First-principles data

- ordered In0.8Ga0.2Te0.8Se0.2(100) surface (#44), 8.5 Å film: BEEF-vdW density of states within about 0.2 eV of the Fermi level 0.445 states/eV per atom
- Ca5Mg (P-6m2), (11-20) surface, 7.6 Å film: PBEsol work function 2.70 eV
- VSn3S4Te4 (#156), As incorporated on the S sublattice (As_S) (site 4 of 4), 1 in 12: r²SCAN+D3(BJ) (remark: doubtful: the cells may differ in a second way, such as a distortion that only some of them made, so their differences needn't come from the stated change) density of states within about 0.4 eV of the Fermi level 0.466 states/eV per atom, spin polarisation near the Fermi level 24.00 %, net spin moment of the cell 3.759 μB, largest spin moment on one atom 1.724 μB
- Co-Ni-Cu compound CoNi5Cu4 (#123), (110) surface, 5.2 Å film: HSE06 (remark: doubtful: the cells may be in different spin or electronic states, so their differences needn't come from the stated change) density of states within about 0.2 eV of the Fermi level 0.202 states/eV per atom, spin polarisation near the Fermi level 3.34 %, largest spin moment on one atom 2.250 μB